Calculated properties

Sr2PtIrO6 (strontium platinum iridium oxide) [C2/m, no. 12], (110) slab, half a layer of Pt termination above O, from the bulk band edges | DFT (r2SCAN) | conduction band minimum below the vacuum level 4.00 eV
IrAs3 [Im-3], (310) surface, ending in As over 2 Ir, from the bulk band edges | DFT (r2SCAN) | conduction band minimum below the vacuum level 3.99 eV
SrPdO3 [C2221], (010) surface, ending in half a plane of Sr2O2 over 2 O, from the bulk band edges | DFT (r2SCAN) | conduction band minimum below the vacuum level 3.64 eV
SrZr4As6O24(0001) surface [R-3, no. 148], Zr termination above 3 O and 3 O, from the bulk band edges | hybrid DFT (HSE06) | conduction band minimum below the vacuum level 2.40 eV
stannite copper cadmium germanium sulfide(103) surface, S termination above Ge, from the bulk band edges | hybrid DFT (HSE06) | conduction band minimum below the vacuum level 4.29 eV
SrBi2O6 (strontium bismuth oxide) [P6_3/mcm, no. 193], (10-12) slab, O termination above O and Bi, from the bulk band edges | hybrid DFT (HSE06) | conduction band minimum below the vacuum level 5.68 eV
AlH2P3O10·2H2O(100) surface [P2/c, no. 13], H termination above H and 2 O, from the bulk band edges | hybrid DFT (HSE06) | conduction band minimum below the vacuum level 1.40 eV
KC6HO4Cl2·2H2O(100) surface [P2_1/c, no. 14], half a layer of H termination above O, from the bulk band edges | r2SCAN+rVV10 | conduction band minimum below the vacuum level 4.41 eV
CuCoP2O8(001) surface [P2_1/m, no. 11], O termination above P, from the bulk band edges | hybrid DFT (HSE06) (remark: The electron affinity lies outside the usual range, so it may be wrong) | conduction band minimum below the vacuum level 8.16 eV
Sc3AlO6 (scandium aluminum oxide) [R-3, no. 148], (11-20) slab, half a layer of Sc termination above O, from the bulk band edges | hybrid DFT (HSE06) | conduction band minimum below the vacuum level -1.16 eV
La3VO8H3(12-1) surface [P2_1/m, no. 11], H (out of VOH) termination above O, H, O2H, O, VO (out of VOH) and La, from the bulk band edges | r2SCAN+U | conduction band minimum below the vacuum level 1.87 eV
barium hypomanganate(10-11) surface [R-3m, no. 166], half a layer of Ba termination above Ba and O, from the bulk band edges | hybrid DFT (HSE06) | conduction band minimum below the vacuum level 1.08 eV
magnesium aluminium oxide spinel(110) surface [Fd-3m, no. 227], half a layer of Al termination above O, from the bulk band edges | DFT (r2SCAN) | conduction band minimum below the vacuum level 1.08 eV
PdScF6 (palladium scandium fluoride) [P-1, no. 2], (10-1) slab, F termination above 2 F, from the bulk band edges | hybrid DFT (HSE06) | conduction band minimum below the vacuum level 6.44 eV
CsTi2Cl7 [P21/m], (001) surface, ending in CsCl3 over Ti2Cl, from the bulk band edges | hybrid DFT (HSE06) | conduction band minimum below the vacuum level 3.58 eV
Mg3MnH7 (magnesium manganese hydride) [P6_3/mmc, no. 194], (10-10) slab, Mg2H3 termination above 4 H, from the bulk band edges | DFT (r2SCAN) | conduction band minimum below the vacuum level 1.48 eV
Ag2CdSnSeS3 [Cm], (11-2) surface, ending in Se over Sn, from the bulk band edges | hybrid DFT (HSE06) | conduction band minimum below the vacuum level 4.85 eV
orthorhombic thallium mononitrate(010) surface, half a layer of Tl termination above O, N2O4, O, 2 Tl and O, from the bulk band edges | hybrid DFT (HSE06) | conduction band minimum below the vacuum level 2.35 eV
Na2S2O6·2H2O(010) surface [Pnma, no. 62], H termination above H (out of NaH), O, Na (out of NaH) and 2 O, from the bulk band edges | DFT (r2SCAN) | conduction band minimum below the vacuum level -0.62 eV
Fe2Se3S(001) surface [Pm, no. 6], Se termination above Fe and Se, from the bulk band edges | DFT (r2SCAN) | conduction band minimum below the vacuum level 4.18 eV
Ca2MgAl2Si3O12 [P-1], (001) surface, ending in O over O and O, from the bulk band edges | hybrid DFT (HSE06) | conduction band minimum below the vacuum level 0.71 eV
HgBeTe2 (mercury beryllium telluride) [I-42d, no. 122], (102) slab, Te termination above Hg2Be2Te2, from the bulk band edges | hybrid DFT (HSE06) | conduction band minimum below the vacuum level 3.60 eV
Fe2Cu2Ge4O13(100) surface [P2_1/m, no. 11], O termination above half a layer of Ge, 2 O, half a layer of Ge, half a layer of Ge and Ge, from the bulk band edges | r2SCAN+U | conduction band minimum below the vacuum level 5.33 eV
BaLaCuO3 (barium lanthanum copper oxide) [Cmcm, no. 63], (100) slab, BaLaCuO3 termination above BaLaCuO3, from the bulk band edges | DFT (r2SCAN) | conduction band minimum below the vacuum level 0.86 eV
beta-BiFeO3 [Pnma], (110) surface, ending in Bi over half a plane of O, O and O, from the bulk band edges | r2SCAN+U | conduction band minimum below the vacuum level 3.34 eV
monoclinic silicon diphosphate(001) surface [P2_1/c, no. 14], O termination above P, from the bulk band edges | DFT (r2SCAN) | conduction band minimum below the vacuum level 4.15 eV
Sr3B2S6 [C2/c], (001) surface, ending in S over Sr, from the bulk band edges | hybrid DFT (HSE06) | conduction band minimum below the vacuum level 2.04 eV
cristobalite-type germanium(IV) oxide(001) surface [P4_12_12, no. 92], O termination above Ge, from the bulk band edges | DFT (r2SCAN) | conduction band minimum below the vacuum level 5.60 eV
BaSb2F8 [C2/m], (11-1) surface, ending in F over 2 F, from the bulk band edges | r2SCAN+rVV10 | conduction band minimum below the vacuum level 2.30 eV
Sr2SnVO6 (strontium tin vanadium oxide) [P2_1/c, no. 14], (001) slab, 2 O termination above SnV, from the bulk band edges | r2SCAN+U | conduction band minimum below the vacuum level 3.76 eV
Ba2InIrO6 (barium indium iridium oxide) [C2/m, no. 12], (001) slab, half a layer of In termination above O, from the bulk band edges | DFT (r2SCAN) | conduction band minimum below the vacuum level 4.42 eV
RhSr2SbO6(10-1) surface [P2_1/c, no. 14], 2 O termination above O, from the bulk band edges | hybrid DFT (HSE06) | conduction band minimum below the vacuum level 3.89 eV